DFT results

Si(111), with one CH3 on each top Si atom, recoil ejection of Si(CH3) from the surface, kick along the outward normal to the group Si(CH3) as a whole, which has 3 Si-Si bonds to the surface and whose Si lies 2.30 Å below the highest atom, 1.15 nm² cell at 0 K, one trajectory after a recoil of 8.971 eV; r²SCAN molecular dynamics; mag. moment on the Si(CH3) (atomic spheres, 120.76 fs) 0.30 Bohr magnetons; mag. moment on the Si(CH3) (atomic spheres, 152.26 fs) 0.31 Bohr magnetons